{"formula": "LuYSi2O7", "sg": "C2", "case": "+2% uniaxial strain along [001]", "xc": "DFT (PBEsol)", "calculated band gap [eV]": 4.88}
{"formula": "ZnCdS2", "sg": "P-6m2", "case": "started as Amm2", "xc": "DFT (PBEsol)", "calculated density [g/cm^3]": 4.665, "mean distance to the closest neighbouring atom [angstrom]": 2.424, "lattice parameter along the a axis [angstrom]": 4.199, "cell parameter along the c axis [angstrom]": 5.639, "d_min(Cd–any atom) [angstrom]": 2.424}
{"formula": "alpha-gallium(III) oxide", "case": "-0.5% biaxial strain in the (11-20) plane", "xc": "HSE06@PBE", "calculated smallest valence-to-conduction band gap at the same k-point [eV]": 4.206, "experiment": "unstrained Ga2O3 (corundum, R-3c): smallest direct gap 5.32 eV"}
{"formula": "MgHg3Ge2Se8", "sg": "C2", "case": "+0.8% biaxial strain in the (001) plane", "xc": "hybrid DFT (HSE06)", "calculated smallest valence-to-conduction band gap at the same k-point [eV]": 1.292}
{"formula": "Ni5Se8", "sg": "C2/m", "xc": "PET-OMat-S (machine-learned potential)", "lowest zone-centre optic mode frequency (negative when imaginary) [cm^-1]": 84.90}
{"formula": "Zr2TiO6", "sg": "P-3m1", "xc": "hybrid DFT (HSE06)", "calculated band gap [eV]": 3.48}
{"formula": "AlGaIn2O6", "sg": "Cm", "case": "+1.5% uniaxial strain along [010]", "xc": "DFT-LDA", "calculated band gap [eV]": 1.87}
{"formula": "HgBa2B2O6", "sg": "R-3m", "case": "at 12 GPa", "xc": "DFT (PBE)", "cell volume per atom [A^3/atom]": 12.8}
{"formula": "MoTiGe", "sg": "P-62m", "xc": "AM05", "near-Fermi-level density of states (DOS, window half-width ≈ 0.2 eV) [states/eV per atom]": 0.872}
{"formula": "Pt3Sn2S2Se8", "sg": "P-3m1", "xc": "r2SCAN+rVV10", "near-Fermi-level density of states (DOS, window half-width ≈ 0.4 eV) [states/eV per atom]": 0.150}
{"formula": "Mn2AsPTe6", "case": "freestanding sheet", "xc": "r2SCAN+rVV10", "net magnetization [Bohr magnetons per atom]": 0.73}
{"formula": "MgP2SnS6", "case": "freestanding sheet, +0.8% biaxial strain in its plane", "xc": "PET-MAD-S 1.6 (machine-learned potential)", "strain energy [meV atom⁻¹]": 0.849, "mean in-plane stress (σxx + σyy)/2 (negative in compression) [N/m]": 0.496}